At the PBEsol level, CrPt₉Ag₂ (P4/mmm) (magnetic moments reversed on every other (100) plane) shows a theoretical density of 18.70 g/cm³ and a mean distance to the closest neighbouring atom of 2.731 angstrom.
According to PBEsol, CrPt6As (P4/mmm) has a theoretical density of 18.03 g/cm³, a mean distance to the closest neighbouring atom of 2.733 angstrom, a unit cell dimension a of 3.884 angstrom, a c-axis length of 7.921 angstrom and a mean distance between the arsenic site and the 12 closest atoms of 2.794 angstrom.
According to PBEsol, Cd₃Hg₃S₂Te₄ (P3m1) has a theoretical density of 6.709 g/cm³, a mean distance to the closest neighbouring atom of 2.676 angstrom, a unit cell dimension a of 4.447 angstrom, a c-axis length of 21.88 angstrom and an avg. 1NN shell distance (Hg site) of 2.720 angstrom.
At the r2SCAN level, Mn₂SbN (P-6m2) (remark: not the ground state) shows a theoretical density of 6.813 g/cm³, a mean distance to the closest neighbouring atom of 2.372 angstrom, a unit cell dimension a of 3.114 angstrom, a c-axis length of 7.130 angstrom and a mean distance between the antimony site and the 12 closest atoms of 3.027 angstrom.
At the r2SCAN level, MgPb₄S₂Se₃ (R3m) shows a theoretical density of 5.662 g/cm³, a mean distance to the closest neighbouring atom of 2.731 angstrom, a unit cell dimension a of 4.125 angstrom, a c-axis length of 68.90 angstrom and a mean distance between the lead site and the 4 closest atoms of 2.968 angstrom.
According to r2SCAN, MgScAlTe₄ (I-4) has a theoretical density of 4.128 g/cm³, a mean distance to the closest neighbouring atom of 2.685 angstrom, a unit cell dimension a of 6.214 angstrom, a c-axis length of 12.64 angstrom and a mean distance between the scandium site and the 4 closest atoms of 2.803 angstrom.
According to r2SCAN, VW4C3 (I4/mcm) has a theoretical density of 14.92 g/cm³, a mean distance to the closest neighbouring atom of 2.234 angstrom, a unit cell dimension a of 8.468 angstrom, a c-axis length of 5.107 angstrom and a mean distance between the carbon site and the 10 closest atoms of 2.466 angstrom.
According to HSE06, LiBaPb₃B₃N₆ (R-3m) has a theoretical density of 6.760 g/cm³, a mean distance to the closest neighbouring atom of 1.817 angstrom, a unit cell dimension a of 10.57 angstrom, a c-axis length of 6.716 angstrom and a mean distance between the lead site and the 6 closest atoms of 2.707 angstrom.